Calculated properties

r2SCAN+rVV10 run on dimerized silicon (100)-(2×1) with one Si–H bond per dimer atom, reaction Si-H* + PCl3 → Si-PCl2* + HCl (ligand exchange on a hydrogen-ended surface), 1.18 nm² surface cell finished: H-Cl distance at the transition state (a bond that the reaction forms) = 2.01 Å, P-Si distance at the transition state (a bond that the reaction forms) = 2.58 Å, Si-H distance at the transition state (a bond that the reaction breaks) = 1.58 Å, P-Cl distance at the transition state (a bond that the reaction breaks) = 2.51 Å